DFT results

AlSc2N3 [Immm, orthorhombic] by r²SCAN -> Hill shear modulus 162.9 GPa, polycrystalline Young's modulus (Hill) 393.5 GPa, Voigt-Reuss-Hill Poisson ratio ν_VRH 0.208, longitudinal sound speed in the polycrystalline material 10.26 km/s, shear sound speed (polycrystalline) 6.230 km/s
antiperovskite Ca3NBi [Pm-3m, cubic] by r²SCAN -> Hill shear modulus 51.46 GPa, polycrystalline Young's modulus (Hill) 119.7 GPa, second-order elastic constant C11 125.8 GPa, second-order elastic constant C12 25.98 GPa, second-order elastic constant C44 52.52 GPa, Voigt-Reuss-Hill Poisson ratio ν_VRH 0.163
TaIrNiZn [I-4m2] by SevenNet-l3i5 (machine-learned potential) -> Hill shear modulus 45.25 GPa, polycrystalline Young's modulus (Hill) 126.4 GPa, second-order elastic constant C11 228.4 GPa, second-order elastic constant C12 166.1 GPa, second-order elastic constant C13 205.5 GPa, second-order elastic constant C33 293.9 GPa
Cu2AgSr [R-3m, rhombohedral] by MACE-MPA-0 (machine-learned potential) -> Hill shear modulus 17.05 GPa, polycrystalline Young's modulus (Hill) 45.28 GPa, second-order elastic constant C11 93.81 GPa, second-order elastic constant C12 55.76 GPa, second-order elastic constant C13 14.09 GPa, second-order elastic constant C33 62.99 GPa
ScAs3Se4Te2 [Cm, monoclinic] by MACE-MPA-0+D3(BJ) (machine-learned potential) -> Hill shear modulus 14.28 GPa, polycrystalline Young's modulus (Hill) 35.13 GPa, Voigt-Reuss-Hill Poisson ratio ν_VRH 0.230
Na2CsP [R-3m, rhombohedral] by GGA-PBEsol -> Hill shear modulus 10.08 GPa, polycrystalline Young's modulus (Hill) 24.45 GPa, second-order elastic constant C11 50.58 GPa, second-order elastic constant C12 12.31 GPa, second-order elastic constant C13 1.36 GPa
HgSr2P2 [I4/mmm, tetragonal] by PET-OMat-S (machine-learned potential) -> Hill shear modulus 9.95 GPa, polycrystalline Young's modulus (Hill) 27.18 GPa, second-order elastic constant C11 65.06 GPa, second-order elastic constant C12 25.53 GPa, second-order elastic constant C13 8.06 GPa, second-order elastic constant C33 90.83 GPa
Sr2LiNS [P4/mmm, tetragonal] by PET-OMat-S (machine-learned potential) -> Hill shear modulus 38.05 GPa, polycrystalline Young's modulus (Hill) 92.39 GPa, second-order elastic constant C11 132.6 GPa, second-order elastic constant C12 32.81 GPa, second-order elastic constant C13 15.57 GPa, second-order elastic constant C33 99.96 GPa
Al7Cu2 [P-31m, trigonal] by EAM (force field) -> Hill shear modulus 36.04 GPa, polycrystalline Young's modulus (Hill) 96.19 GPa, second-order elastic constant C11 148.8 GPa, second-order elastic constant C12 73.96 GPa, second-order elastic constant C13 66.70 GPa, second-order elastic constant C33 159.2 GPa
B2PBi [R3m, rhombohedral] by PET-OMAD-S (machine-learned potential) -> Hill shear modulus 65.69 GPa, polycrystalline Young's modulus (Hill) 165.8 GPa, second-order elastic constant C11 211.6 GPa, second-order elastic constant C12 66.05 GPa, second-order elastic constant C13 67.42 GPa, second-order elastic constant C33 220.4 GPa
AlAsO4 [F-43m, cubic] by GGA-PBEsol -> Hill shear modulus 30.05 GPa, polycrystalline Young's modulus (Hill) 82.47 GPa, second-order elastic constant C11 128.5 GPa, second-order elastic constant C12 97.38 GPa, second-order elastic constant C44 46.63 GPa
LaMn2AlGaC [P4mm] by HSE (remark: doubtful) -> Hill shear modulus 67.18 GPa, polycrystalline Young's modulus (Hill) 161.8 GPa, second-order elastic constant C11 173.0 GPa, second-order elastic constant C12 66.13 GPa, second-order elastic constant C13 48.67 GPa, second-order elastic constant C33 151.3 GPa
Al4GaN5 [R3m, rhombohedral] by PET-OMAD-S+D3(BJ) (machine-learned potential) -> Hill shear modulus 112.0 GPa, polycrystalline Young's modulus (Hill) 282.9 GPa, second-order elastic constant C11 383.4 GPa, second-order elastic constant C12 124.8 GPa, second-order elastic constant C13 90.59 GPa, second-order elastic constant C33 414.7 GPa
SnGaAl3As2Se [Cm, monoclinic] by PET-MAD-S 1.6 (machine-learned potential) -> Hill shear modulus 33.25 GPa, polycrystalline Young's modulus (Hill) 83.65 GPa, maximum zone-centre vibrational frequency of the computational cell 358.6 cm⁻¹, enthalpy of mixing ΔH_mix from the I-42m end members Ga4SnAs2Se and Al4SnAs2Se -0.214 meV per atom, Voigt-Reuss-Hill Poisson ratio ν_VRH 0.258, longitudinal sound speed in the polycrystalline material 4.942 km/s
scheelite ZrGeO4 by r²SCAN -> Hill shear modulus 97.56 GPa, polycrystalline Young's modulus (Hill) 256.1 GPa, second-order elastic constant C11 419.9 GPa, second-order elastic constant C12 179.6 GPa, second-order elastic constant C13 140.0 GPa, second-order elastic constant C33 321.5 GPa
Sc3Pd2Cu [P4/mmm] by MACE-MPA-0 (machine-learned potential) -> Hill shear modulus 37.49 GPa, polycrystalline Young's modulus (Hill) 99.01 GPa, second-order elastic constant C11 131.3 GPa, second-order elastic constant C12 72.60 GPa, second-order elastic constant C13 69.68 GPa, second-order elastic constant C33 140.7 GPa
Al2CaP2 [R-3m, rhombohedral] by GGA-PBEsol -> Hill shear modulus 46.48 GPa, polycrystalline Young's modulus (Hill) 114.5 GPa, second-order elastic constant C11 146.4 GPa, second-order elastic constant C12 33.49 GPa, second-order elastic constant C13 37.94 GPa, second-order elastic constant C33 128.5 GPa
AlLaCO [P63mc, hexagonal] by PET-MAD-S 1.6 (machine-learned potential) -> Hill shear modulus 66.68 GPa, polycrystalline Young's modulus (Hill) 171.3 GPa, second-order elastic constant C11 201.9 GPa, second-order elastic constant C12 84.49 GPa, second-order elastic constant C13 105.2 GPa, second-order elastic constant C33 201.6 GPa
TiSiS4 [I41/amd] by PET-OMat-S (machine-learned potential) -> Hill shear modulus 40.38 GPa, polycrystalline Young's modulus (Hill) 103.6 GPa, second-order elastic constant C11 117.1 GPa, second-order elastic constant C12 34.49 GPa, second-order elastic constant C13 57.97 GPa, second-order elastic constant C33 228.3 GPa
GeHf3O8 [P2/m, monoclinic] by r²SCAN -> Hill shear modulus 116.2 GPa, polycrystalline Young's modulus (Hill) 299.8 GPa, Voigt-Reuss-Hill Poisson ratio ν_VRH 0.290, longitudinal sound speed in the polycrystalline material 6.699 km/s, shear sound speed (polycrystalline) 3.646 km/s
VZnF6 [P312, trigonal] by MACE-MPA-0 (machine-learned potential) -> Hill shear modulus 23.61 GPa, polycrystalline Young's modulus (Hill) 61.31 GPa, second-order elastic constant C11 72.89 GPa, second-order elastic constant C12 33.42 GPa, second-order elastic constant C13 35.15 GPa, second-order elastic constant C33 111.2 GPa
WMoAl10 [P312] by EAM (force field) -> Hill shear modulus 20.59 GPa, polycrystalline Young's modulus (Hill) 56.19 GPa, second-order elastic constant C11 106.7 GPa, second-order elastic constant C12 60.77 GPa, second-order elastic constant C13 45.20 GPa, second-order elastic constant C33 106.8 GPa
Zn2BeSSe2 [Imm2, orthorhombic] by PET-OMat-S+D3(BJ) (machine-learned potential) -> Hill shear modulus 35.24 GPa, polycrystalline Young's modulus (Hill) 91.02 GPa, Voigt-Reuss-Hill Poisson ratio ν_VRH 0.291, longitudinal sound speed in the polycrystalline material 5.057 km/s, shear sound speed (polycrystalline) 2.744 km/s, Debye temperature from elastic constants 338.7 K
Al9Nb2W [Fmmm, orthorhombic] by PET-MAD-S 1.6 (machine-learned potential) -> Hill shear modulus 99.17 GPa, polycrystalline Young's modulus (Hill) 238.6 GPa, Voigt-Reuss-Hill Poisson ratio ν_VRH 0.203, longitudinal sound speed in the polycrystalline material 6.960 km/s, shear sound speed (polycrystalline) 4.249 km/s, Debye temperature from elastic constants 561.1 K
CuRhIrTi [Pmmm, orthorhombic] by PET-OMAD-S (machine-learned potential) -> Hill shear modulus 105.8 GPa, polycrystalline Young's modulus (Hill) 274.1 GPa, Voigt-Reuss-Hill Poisson ratio ν_VRH 0.295, longitudinal sound speed in the polycrystalline material 5.359 km/s, shear sound speed (polycrystalline) 2.891 km/s, Debye temperature from elastic constants 405.2 K
Ga2ZnRu2Mg [P-3m1, trigonal] by PET-MAD-S 1.6 (machine-learned potential) -> Hill shear modulus 53.47 GPa, polycrystalline Young's modulus (Hill) 142.2 GPa, second-order elastic constant C11 253.4 GPa, second-order elastic constant C12 102.2 GPa, second-order elastic constant C13 81.29 GPa, second-order elastic constant C33 221.7 GPa
Ge5S2Se2Te [R3m] by PET-OMat-S (machine-learned potential) -> Hill shear modulus 20.22 GPa, polycrystalline Young's modulus (Hill) 50.94 GPa, second-order elastic constant C11 80.22 GPa, second-order elastic constant C12 24.77 GPa, second-order elastic constant C13 25.44 GPa, second-order elastic constant C33 34.32 GPa
Sr3BaNa4As4 [P-43m, cubic] by GGA-PBEsol -> Hill shear modulus 15.44 GPa, polycrystalline Young's modulus (Hill) 39.63 GPa, maximum zone-centre vibrational frequency of the computational cell 184.0 cm⁻¹, enthalpy of mixing ΔH_mix from the F-43m end members NaSrAs and NaBaAs 4.050 meV per atom, Voigt-Reuss-Hill Poisson ratio ν_VRH 0.283, longitudinal sound speed in the polycrystalline material 3.812 km/s
RhLi2CsCl6 [R-3, rhombohedral] by MACE-MPA-0 (machine-learned potential) -> Hill shear modulus 8.53 GPa, polycrystalline Young's modulus (Hill) 21.95 GPa, second-order elastic constant C11 30.39 GPa, second-order elastic constant C12 10.30 GPa, second-order elastic constant C13 9.09 GPa, second-order elastic constant C33 36.83 GPa
In3AlP2Sb2 [Pmm2] by PET-OMat-S+D3(BJ) (machine-learned potential) -> Hill shear modulus 24.65 GPa, polycrystalline Young's modulus (Hill) 64.27 GPa, Voigt-Reuss-Hill Poisson ratio ν_VRH 0.303, Vickers hardness (empirical model) 3.723 GPa, longitudinal sound speed in the polycrystalline material 4.208 km/s, shear sound speed (polycrystalline) 2.235 km/s
VNb3TaN5 [P3m1, trigonal] by PET-OMat-S (machine-learned potential) -> Hill shear modulus 208.8 GPa, polycrystalline Young's modulus (Hill) 514.0 GPa, second-order elastic constant C11 590.3 GPa, second-order elastic constant C12 175.6 GPa, second-order elastic constant C13 149.8 GPa, second-order elastic constant C33 746.2 GPa
Ni3Co2Ti3 [P-62m, hexagonal] by PET-OMat-S (machine-learned potential) -> Hill shear modulus 51.29 GPa, polycrystalline Young's modulus (Hill) 139.4 GPa, second-order elastic constant C11 241.7 GPa, second-order elastic constant C12 137.8 GPa, second-order elastic constant C13 132.7 GPa, second-order elastic constant C33 198.2 GPa